| Crystal | Symmetry | Method | Result |
|---|---|---|---|
| Ag2MnAuCl8 | #2 | r2SCAN+U | hole effective mass at 5° from the c axis 1.1 mₑ; hole eff. mass (6° from [1−10]) 2.3 mₑ; hole eff. mass (10° from [110]) 12 mₑ |
| Cs2LaCeS4 | #164 | r2SCAN+rVV10 | Vzz(Cs) -14.5 ×10²¹ V/m²; Cs-site field-gradient asymmetry parameter 0.00; Cs quadrupolar coupling magnitude 1.20 MHz; highest nuclear quadrupole resonance frequency of cesium 0.258 MHz; Vzz(La) 5.91 ×10²¹ V/m²; La-site field-gradient asymmetry parameter 0.00 |